Computed values

LDA predicts that Sc2GeSb2Se7 [P-3m1] (remark: doubtful: the gap is so narrow that the bands may be inverted) has an electron band mass of 0.28 m₀.

r²SCAN predicts that Sn2ScTaO6 [Fm-3m] (at a pressure of 5 GPa) has an electron band mass of 0.26 m₀.

vdW-DF-C09 gives La2ScInO6 [P21/c] an electron band mass of 0.83 m₀.

PBE gives Ga3AlO6 [Cm] an electron band mass of 0.26 m₀.